- FeNi3 (P-6m2, No. 187): DFT-r2SCAN N_3d(E_F) of Fe in states/(eV·Fe atom) 0.36, N_3d(E_F) of Ni in states/(eV·Ni atom) 0.75